Computed values

Q: What does PET-MAD-S 1.6 (machine-learned potential) give for Sn2Cu2ZrY (space group P-6m2, no. 187) (remark: without LO-TO splitting)?
A: The highest zone-center phonon is 217 cm⁻¹.

Q: What does r2SCAN meta-GGA give for Cs6H4IBr (space group C2/m, no. 12) (remark: without LO-TO splitting)?
A: The highest zone-center phonon is 631 cm⁻¹.

Q: What does optPBE-vdW give for AuYSr2O6 (space group Fm-3m, no. 225) (remark: without LO-TO splitting)?
A: The highest zone-center phonon is 750 cm⁻¹.

Task: estimate the r2SCAN meta-GGA result for CuSc2O (space group R3m) (remark: without LO-TO splitting).
Answer: highest zone-center phonon 361 cm⁻¹